Relaxed structures from a DFT study of the C vacancy at the C core of the 90° Shockley partial in SiC (F-43m)

They can include metastable forms and reference structures, such as a clean host or a free molecule. Learned potentials proposed many of the starting structures, and made any amorphous part.

The defect in the dipole's cell (C287Si288, charge -1, net moment 1 μB), relaxed in r2SCAN:
575
Lattice="15.0888 -15.1411 0.0158 16.9147 15.1411 -0.0209 0 0 12.3218" pbc="T T T"
C 15.707 -12.926 0.02
Si 17.456 -12.288 0.018
C 12.06 -10.404 0.014
C 17.392 -10.402 0.009
Si 13.839 -9.774 0.013
C 8.447 -7.87 0.016
C 13.825 -7.878 0.007
Si 15.609 -7.253 0.005
C 15.645 -5.362 0.003
Si 22.672 -4.829 0.004
Si 6.599 -4.693 0.013
C 27.799 -2.873 0.04
C 6.522 -2.802 0.009
Si 2.867 -2.196 0.018
Si 14.039 -2.193 0
Si 29.524 -2.216 0.022
C 2.61 -0.309 0.041
C 14.305 -0.31 0.001
C 29.304 -0.324 0.011
Si 0.802 0.322 0.02
Si 27.472 0.289 0.015
Si 6.049 0.36 0.021
C 27.272 2.189 0.005
Si 23.578 2.77 0.021
Si 29.045 2.837 0
Si 12.828 2.903 -0.005
C 18.16 4.732 -0.005
C 23.562 4.695 0.013
C 12.868 4.769 -0.001
Si 19.959 5.348 -0.001
Si 25.362 5.344 0.003
Si 14.631 5.384 -0.002
C 9.336 7.241 -0.009
C 14.633 7.262 0.003
C 19.969 7.25 0
Si 11.096 7.865 0.014
Si 16.398 7.892 -0.001
Si 21.758 7.886 0.006
C 11.062 9.732 0.04
C 16.356 9.779 0.001
C 21.73 9.789 -0.002
Si 12.802 10.387 0.017
Si 18.121 10.41 -0.003
C 18.022 12.299 -0.004
Si 24.414 -2.393 0.092
Si 10.918 0.503 0.135
Si 24.513 0.125 1.159
Si 8.817 0.505 1.165
C 9.41 -2.729 1.449
C 20.031 -10.372 1.53
Si 16.506 -9.772 1.55
C 11.137 -7.873 1.548
C 16.491 -7.885 1.545
C 21.773 -7.888 1.532
Si 18.261 -7.254 1.542
Si 23.543 -7.292 1.545
Si 12.934 -7.246 1.549
C 18.291 -5.373 1.539
C 7.55 -5.294 1.548
C 12.969 -5.345 1.546
Si 20.069 -4.761 1.539
Si 9.367 -4.657 1.509
Si 14.775 -4.725 1.544
C 20.161 -2.879 1.528
C 14.884 -2.833 1.543
Si 21.954 -2.294 1.54
Si 16.708 -2.202 1.534
Si 11.341 -2.147 1.525
C 22.402 -0.435 1.452
C 26.558 -0.376 1.528
C 16.962 -0.317 1.521
Si 18.809 0.302 1.495
Si 30.157 0.319 1.542
C 24.497 2.07 1.548
C 3.26 2.227 1.539
C 13.653 2.224 1.535
C 18.985 2.195 1.518
C 8.451 2.318 1.464
Si 20.831 2.786 1.519
Si 26.312 2.763 1.546
Si 4.982 2.9 1.519
Si 10.203 2.949 1.521
Si 15.433 2.853 1.534
C 15.498 4.741 1.536
C 20.86 4.699 1.533
C 26.266 4.692 1.539
C 10.221 4.796 1.533
Si 6.697 5.398 1.505
Si 11.989 5.387 1.537
Si 17.28 5.368 1.535
C 11.985 7.25 1.547
C 22.672 7.248 1.546
C 17.29 7.261 1.538
Si 13.741 7.885 1.542
Si 19.071 7.889 1.538
C 13.702 9.763 1.547
C 19.037 9.787 1.539
Si 15.451 10.405 1.541
Si 20.817 10.43 1.538
C 15.356 12.29 1.536
Si 17.096 12.934 1.534
C 16.877 14.825 1.533
C 13.051 -12.926 1.561
Si 14.812 -12.293 1.56
C 14.74 -10.403 1.553
Si 11.143 -9.788 1.556
Si 7.547 -7.229 1.559
C 23.527 -5.446 1.55
Si 25.262 -4.795 1.608
C 3.82 -2.814 1.561
Si 26.892 -2.239 1.585
Si 5.606 -2.145 1.572
C 5.334 -0.258 1.618
C 11.762 -0.296 1.586
Si 3.476 0.342 1.571
Si 13.508 0.332 1.554
Si 22.67 5.315 1.558
C 25.195 -2.92 1.686
C 9.094 -0.275 2.893
Si 8.601 -2.102 3.022
C 19.633 -0.346 3.028
Si 21.509 0.238 2.982
Si 7.58 2.945 3.014
C 7.581 4.798 3.039
C 15.714 -12.925 3.1
Si 17.463 -12.288 3.099
C 12.059 -10.408 3.095
C 17.395 -10.404 3.089
Si 13.839 -9.776 3.093
Si 19.149 -9.764 3.081
C 8.445 -7.882 3.096
C 13.826 -7.881 3.088
C 19.13 -7.894 3.08
Si 15.609 -7.254 3.085
Si 20.894 -7.279 3.076
Si 10.238 -7.227 3.085
C 15.646 -5.364 3.081
C 20.898 -5.426 3.081
C 10.257 -5.298 3.071
Si 22.663 -4.843 3.091
Si 12.082 -4.7 3.086
Si 17.434 -4.735 3.078
Si 6.65 -4.637 3.095
C 22.655 -3.028 3.094
C 27.826 -2.879 3.097
C 12.167 -2.801 3.093
C 17.543 -2.848 3.071
C 6.643 -2.668 3.095
Si 2.859 -2.198 3.095
Si 14.03 -2.187 3.085
Si 19.346 -2.229 3.065
C 2.619 -0.307 3.095
C 14.307 -0.304 3.104
C 29.303 -0.321 3.065
Si 0.816 0.323 3.085
Si 10.869 0.349 3.088
Si 16.122 0.324 3.074
Si 27.441 0.29 3.052
C 21.716 2.132 3.063
C 11.018 2.239 3.056
C 16.296 2.214 3.069
C 27.263 2.19 3.086
C 5.823 2.348 3.071
Si 23.595 2.656 3.12
Si 18.104 2.836 3.06
Si 29.041 2.833 3.079
Si 12.794 2.859 3.07
C 23.575 4.634 3.096
C 12.847 4.74 3.076
C 18.166 4.733 3.069
Si 19.967 5.349 3.071
Si 25.361 5.324 3.083
Si 9.343 5.401 3.068
Si 14.619 5.369 3.076
C 9.336 7.252 3.075
C 14.625 7.252 3.08
C 19.979 7.26 3.075
Si 11.1 7.861 3.086
Si 16.393 7.887 3.078
Si 21.774 7.899 3.08
C 11.076 9.716 3.103
C 16.352 9.774 3.079
C 21.761 9.827 3.076
Si 12.809 10.383 3.088
Si 18.117 10.408 3.077
C 18.017 12.297 3.073
Si 14.449 12.929 3.071
Si 6.012 0.498 3.22
Si 24.308 -2.286 3.33
C 23.748 -0.753 4.243
Si 8.106 0.509 4.251
C 22.248 -0.524 4.496
C 8.44 2.318 4.548
C 13.045 -12.931 4.643
Si 14.81 -12.298 4.641
C 14.737 -10.407 4.634
C 20.029 -10.368 4.63
Si 11.151 -9.777 4.635
Si 16.504 -9.775 4.63
C 11.141 -7.868 4.625
C 16.486 -7.89 4.626
C 21.777 -7.887 4.617
Si 18.256 -7.26 4.621
Si 23.545 -7.284 4.632
Si 7.545 -7.234 4.634
Si 12.936 -7.245 4.626
C 18.279 -5.386 4.62
C 23.543 -5.436 4.638
C 7.548 -5.3 4.633
C 12.971 -5.348 4.621
Si 20.052 -4.779 4.619
Si 9.363 -4.661 4.623
Si 14.776 -4.728 4.62
C 20.111 -2.917 4.618
C 3.801 -2.832 4.629
C 14.888 -2.839 4.617
C 9.402 -2.732 4.619
Si 21.878 -2.343 4.625
Si 26.956 -2.271 4.645
Si 11.297 -2.151 4.648
Si 16.706 -2.205 4.61
Si 5.57 -2.146 4.632
C 26.736 -0.382 4.607
C 16.962 -0.32 4.602
Si 13.445 0.343 4.64
Si 18.785 0.305 4.572
Si 30.166 0.315 4.607
C 3.253 2.227 4.629
C 13.642 2.225 4.614
C 18.971 2.197 4.596
Si 15.431 2.849 4.607
Si 20.808 2.796 4.592
Si 26.344 2.806 4.644
Si 4.978 2.906 4.623
Si 10.197 2.902 4.594
C 15.495 4.738 4.614
C 20.853 4.705 4.608
C 26.284 4.715 4.626
C 10.216 4.767 4.603
Si 22.665 5.312 4.62
Si 6.699 5.397 4.591
Si 11.983 5.378 4.617
Si 17.279 5.364 4.611
C 11.981 7.244 4.626
C 22.67 7.245 4.618
C 17.288 7.257 4.616
Si 13.74 7.879 4.621
Si 19.069 7.884 4.615
C 13.703 9.754 4.624
C 19.032 9.779 4.615
Si 15.451 10.402 4.62
Si 20.811 10.42 4.614
C 15.359 12.29 4.615
Si 17.101 12.933 4.614
C 16.896 14.826 4.607
Si 25.303 -4.828 4.673
C 25.306 -3.005 4.718
C 5.159 -0.284 4.687
C 11.581 -0.267 4.69
Si 3.414 0.333 4.655
C 24.573 2.118 4.718
Si 24.989 0.239 5.044
C 7.824 -0.284 5.963
Si 19.325 -2.229 6.144
Si 8.317 -2.137 6.094
C 19.606 -0.344 6.106
Si 21.463 0.239 6.054
Si 16.109 0.322 6.137
Si 27.564 0.261 6.136
C 21.689 2.147 6.126
C 16.288 2.212 6.147
C 5.875 2.253 6.147
C 11.076 2.346 6.149
Si 18.095 2.836 6.138
Si 7.589 2.931 6.101
C 7.579 4.785 6.125
Si 19.96 5.346 6.15
Si 9.345 5.385 6.143
C 15.71 -12.926 6.184
Si 17.457 -12.287 6.18
C 12.055 -10.411 6.178
C 17.395 -10.4 6.171
Si 13.836 -9.777 6.175
Si 19.148 -9.747 6.163
C 8.443 -7.878 6.177
C 13.822 -7.882 6.169
C 19.135 -7.876 6.161
Si 15.606 -7.255 6.166
Si 20.905 -7.259 6.157
Si 10.24 -7.238 6.165
C 15.64 -5.365 6.164
C 20.923 -5.392 6.159
C 10.271 -5.324 6.151
Si 22.699 -4.788 6.176
Si 6.598 -4.695 6.172
Si 12.09 -4.712 6.161
Si 17.428 -4.737 6.159
C 22.744 -2.921 6.178
C 27.841 -2.909 6.186
C 6.521 -2.803 6.169
C 12.196 -2.82 6.158
C 17.527 -2.849 6.157
Si 24.5 -2.252 6.243
Si 2.867 -2.197 6.18
Si 14.037 -2.195 6.157
C 2.613 -0.31 6.206
C 14.304 -0.312 6.155
C 29.364 -0.334 6.158
Si 0.808 0.321 6.186
Si 6.048 0.359 6.182
C 27.27 2.161 6.183
Si 23.545 2.746 6.196
Si 29.042 2.831 6.17
Si 12.829 2.902 6.154
C 18.16 4.73 6.15
C 23.553 4.678 6.173
C 12.868 4.768 6.158
Si 25.353 5.331 6.163
Si 14.631 5.383 6.157
C 9.339 7.236 6.151
C 19.968 7.248 6.155
C 14.632 7.262 6.162
Si 11.101 7.854 6.175
Si 16.397 7.891 6.159
Si 21.758 7.881 6.157
C 11.077 9.709 6.202
C 16.355 9.778 6.161
C 21.729 9.787 6.154
Si 12.816 10.365 6.17
Si 18.12 10.409 6.158
C 18.022 12.298 6.158
Si 14.462 12.913 6.162
Si 10.92 0.501 6.295
C 25.126 -0.466 6.849
Si 8.818 0.504 7.325
C 9.41 -2.729 7.609
C 26.609 -0.478 7.559
C 22.161 -0.39 7.634
C 8.452 2.316 7.625
C 13.051 -12.933 7.725
Si 14.812 -12.296 7.723
C 14.738 -10.406 7.715
C 20.031 -10.372 7.691
Si 11.13 -9.801 7.717
Si 16.505 -9.773 7.71
C 11.129 -7.882 7.71
C 16.489 -7.887 7.706
C 21.774 -7.89 7.693
Si 12.928 -7.252 7.709
Si 18.26 -7.254 7.701
Si 23.545 -7.297 7.703
Si 7.544 -7.227 7.717
C 23.537 -5.454 7.71
C 18.287 -5.374 7.699
C 7.548 -5.293 7.708
C 12.964 -5.35 7.707
Si 20.064 -4.759 7.695
Si 9.367 -4.657 7.669
Si 14.769 -4.729 7.704
C 20.139 -2.876 7.689
C 3.819 -2.815 7.722
C 14.874 -2.836 7.705
Si 21.919 -2.284 7.693
Si 26.945 -2.325 7.731
Si 16.691 -2.205 7.694
Si 5.605 -2.145 7.733
Si 11.341 -2.148 7.685
C 11.764 -0.296 7.746
C 16.93 -0.319 7.683
Si 3.476 0.341 7.736
Si 13.511 0.331 7.714
Si 18.75 0.308 7.653
Si 30.159 0.313 7.707
C 3.26 2.226 7.702
C 13.655 2.223 7.695
C 18.963 2.198 7.679
Si 26.264 2.728 7.717
Si 20.8 2.801 7.678
Si 4.983 2.9 7.681
Si 10.204 2.946 7.681
Si 15.435 2.851 7.693
C 15.498 4.74 7.697
C 20.85 4.709 7.692
C 26.244 4.672 7.702
C 10.222 4.792 7.694
Si 22.655 5.334 7.709
Si 6.697 5.397 7.665
Si 11.991 5.383 7.699
Si 17.281 5.366 7.694
C 11.987 7.242 7.711
C 17.289 7.259 7.699
C 22.667 7.258 7.701
Si 13.743 7.88 7.707
Si 19.071 7.888 7.697
C 13.704 9.756 7.715
C 19.036 9.786 7.7
Si 15.452 10.4 7.705
Si 20.817 10.428 7.697
C 15.36 12.285 7.705
Si 17.098 12.931 7.7
C 16.878 14.822 7.702
Si 25.279 -4.82 7.765
C 25.238 -2.979 7.83
C 5.333 -0.259 7.78
C 24.375 2.122 7.792
Si 23.904 0.241 8.022
C 9.096 -0.275 9.054
Si 19.149 -9.765 9.241
C 13.822 -7.885 9.248
C 19.128 -7.894 9.24
Si 15.606 -7.256 9.245
Si 20.893 -7.281 9.235
Si 10.237 -7.225 9.246
C 15.642 -5.367 9.242
C 20.896 -5.426 9.236
C 10.256 -5.296 9.232
Si 22.662 -4.854 9.238
Si 12.081 -4.7 9.247
Si 17.428 -4.737 9.237
C 22.663 -3.031 9.23
C 17.527 -2.85 9.233
Si 14.026 -2.188 9.249
Si 19.318 -2.228 9.224
Si 8.602 -2.101 9.182
C 19.543 -0.339 9.206
C 29.258 -0.331 9.218
Si 10.871 0.349 9.25
Si 16.114 0.324 9.246
Si 21.339 0.26 9.164
Si 27.378 0.267 9.192
C 11.02 2.238 9.217
C 16.292 2.213 9.234
C 21.662 2.156 9.24
C 27.243 2.171 9.238
C 5.824 2.347 9.232
Si 18.097 2.838 9.228
Si 29.029 2.822 9.234
Si 7.58 2.943 9.174
Si 12.796 2.857 9.232
C 12.848 4.738 9.24
C 18.164 4.734 9.234
C 7.581 4.795 9.2
Si 25.352 5.338 9.244
Si 9.344 5.396 9.228
Si 14.62 5.368 9.239
Si 19.963 5.354 9.236
C 9.337 7.245 9.235
C 14.625 7.251 9.246
C 19.978 7.263 9.238
Si 16.393 7.885 9.242
Si 21.772 7.906 9.241
C 16.351 9.774 9.245
C 21.76 9.831 9.237
Si 18.117 10.406 9.241
C 18.016 12.296 9.239
Si 14.443 12.921 9.24
C 15.714 -12.927 9.262
Si 17.463 -12.289 9.26
C 12.051 -10.417 9.255
C 17.394 -10.405 9.25
Si 13.833 -9.781 9.252
C 8.443 -7.874 9.256
Si 6.65 -4.635 9.255
C 27.825 -2.894 9.286
C 12.165 -2.802 9.256
C 6.644 -2.667 9.255
Si 2.858 -2.2 9.259
C 2.615 -0.309 9.26
C 14.303 -0.305 9.271
Si 0.81 0.322 9.253
Si 23.528 2.786 9.305
C 23.542 4.704 9.269
Si 11.102 7.852 9.252
C 11.079 9.702 9.274
Si 12.81 10.369 9.261
Si 24.342 -2.347 9.376
Si 6.013 0.497 9.381
C 23.809 -0.516 9.834
Si 8.107 0.508 10.412
C 22.297 -0.523 10.538
Si 21.884 -2.35 10.744
C 8.441 2.318 10.709
C 13.038 -12.933 10.797
Si 14.806 -12.301 10.799
C 14.734 -10.409 10.794
C 20.028 -10.37 10.791
Si 11.152 -9.772 10.794
Si 16.502 -9.776 10.79
C 11.142 -7.864 10.785
C 16.485 -7.89 10.786
C 21.773 -7.891 10.775
Si 18.255 -7.26 10.78
Si 23.543 -7.294 10.787
Si 7.545 -7.226 10.797
Si 12.937 -7.244 10.787
C 18.279 -5.383 10.778
C 23.533 -5.447 10.79
C 7.549 -5.295 10.794
C 12.972 -5.347 10.782
Si 20.051 -4.778 10.773
Si 25.284 -4.832 10.826
Si 9.364 -4.658 10.784
Si 14.776 -4.727 10.783
C 20.117 -2.905 10.764
C 3.802 -2.832 10.791
C 14.888 -2.838 10.782
C 9.403 -2.73 10.781
Si 26.919 -2.253 10.816
Si 16.705 -2.204 10.779
Si 5.571 -2.146 10.793
Si 11.298 -2.15 10.811
C 26.656 -0.364 10.793
C 5.16 -0.284 10.848
C 16.957 -0.319 10.782
Si 3.414 0.333 10.816
Si 13.445 0.343 10.806
Si 18.772 0.309 10.767
Si 30.122 0.313 10.773
C 3.253 2.226 10.789
C 13.642 2.225 10.778
C 18.963 2.201 10.773
C 24.548 2.197 10.822
Si 15.431 2.849 10.774
Si 20.794 2.808 10.774
Si 26.337 2.824 10.789
Si 4.978 2.905 10.783
Si 10.197 2.902 10.756
C 15.496 4.738 10.778
C 20.848 4.716 10.781
C 26.283 4.729 10.781
C 10.217 4.767 10.765
Si 22.653 5.348 10.798
Si 6.698 5.393 10.75
Si 11.983 5.377 10.782
Si 17.28 5.365 10.776
C 11.981 7.244 10.794
C 17.289 7.257 10.78
C 22.666 7.266 10.787
Si 13.739 7.88 10.789
Si 19.07 7.885 10.78
C 13.699 9.758 10.799
C 19.033 9.779 10.778
Si 15.448 10.405 10.787
Si 20.812 10.421 10.777
C 15.349 12.294 10.786
Si 17.093 12.934 10.779
C 16.869 14.826 10.77
C 25.248 -2.981 10.861
C 11.581 -0.266 10.853
Si 24.87 0.299 11.071
C 7.825 -0.284 12.123
Si 21.606 0.233 12.214
Si 19.145 -9.75 12.323
C 19.129 -7.881 12.321
Si 20.897 -7.272 12.316
Si 10.244 -7.232 12.326
C 20.905 -5.41 12.316
C 10.273 -5.32 12.312
Si 12.092 -4.71 12.323
Si 17.434 -4.735 12.321
C 22.687 -2.975 12.307
C 12.198 -2.819 12.32
C 17.544 -2.846 12.317
Si 19.35 -2.226 12.309
Si 8.318 -2.136 12.255
C 19.683 -0.346 12.266
Si 16.112 0.324 12.312
C 21.728 2.145 12.284
C 16.288 2.214 12.315
C 5.875 2.253 12.308
C 11.075 2.348 12.311
Si 18.096 2.839 12.312
Si 7.589 2.932 12.262
C 7.579 4.786 12.286
Si 9.344 5.388 12.304
